Simulation summary

Formula  System  Functional  Remark  Reaction threshold energy from thermochemistry at 0 K [eV]
OH⁺ + Mg + 2e⁻ fragmentation channel of gas-phase Mg(OH) under electron ionization  -  r²SCAN-D4//ωB97X-D3(BJ)  not checked against measurements  16.24
gas-phase dissociative ionization e⁻ + Si(OH)3(OEt) → Si(OH)2(OEt) + OH⁺ + 2 e⁻  -  r²SCAN-D4//ωB97X-D3(BJ)  not checked against measurements  18.61
gas-phase dissociative ionization e⁻ + SeMe(SiH3) → SeMe + SiH3⁺ + 2 e⁻  -  B2GP-PLYP-D3(BJ)//ωB97X-D3(BJ)  not checked against measurements  11.11
the gas-phase dissociative electron attachment e⁻ + Rh(NH2) → Rh⁻ + NH2  -  ωB97M-V//ωB97X-D3(BJ)  not checked against measurements; an atom's spin-orbit lowering may be too small  1.73
dipolar dissociation (DD) channel e⁻ + InHFCl → H⁻ + [InFCl]⁺ + e⁻ (gas phase)  -  r²SCAN-D4//ωB97X-D3(BJ)  not checked against measurements  10.70
the gas-phase ion-pair formation e⁻ + InCl3(thf) → InCl2(thf)⁺ + Cl⁻ + e⁻  thf: tetrahydrofuran  r²SCAN-D4//ωB97X-D3(BJ)  not checked against measurements  7.18
fragmentation of an isolated WCl3(NH2) molecule into WCl3⁻ and NH2 upon electron attachment  -  r²SCAN-D4//ωB97X-D3(BJ)  not checked against measurements  1.85
gas-phase dissociative ionization e⁻ + AsMe2 → AsMe + CH3⁺ + 2 e⁻  -  B2GP-PLYP-D3(BJ)//ωB97X-D3(BJ)  not checked against measurements  12.25
dissociative ionization of gaseous AlF3(CO) by electron impact to give AlF3 + CO⁺ + 2 e⁻  -  ωB97M-V//ωB97X-D3(BJ)  not checked against measurements  14.79
the gas-phase ion-pair formation e⁻ + AlCl2(AsH3) → AlCl2⁻ + AsH3⁺ + e⁻  -  B2GP-PLYP-D3(BJ)//ωB97X-D3(BJ)  not checked against measurements  7.84
gas-phase dissociative electron attachment e⁻ + (CH2SiH2)2 → C2H7Si2⁻ (SMILES [CH]1[SiH2]C[SiH2]1) + H  parent molecule: 1,3-disilacyclobutane  ωB97M-V//ωB97X-D3(BJ)  not checked against measurements  2.39
gas-phase dissociative electron attachment e⁻ + CH2=NH → CH2⁻ + NH  parent molecule: methanimine  ωB97M-V//ωB97X-D3(BJ)  not checked against measurements  6.09